DFT results

Ti3GeO8 (P-4m2) | RS-DDH | computed max. energy gap near E_F: 3.800 eV | computed occupied-unoccupied gap: 3.800 eV